First-principles data

r2SCAN gives tetragonal Y₂NBi [P4/nmm] a cell volume per atom of 23.4 Å^3/atom.
LAK gives orthorhombic Ta₂ZrTiN₄ [Cmmm] (remark: doubtful: the k-mesh, or the interpolation on it, may be too coarse) a near-Fermi-level density of states (DOS, window half-width ≈ 0.2 eV) of 0.377 states/eV per atom.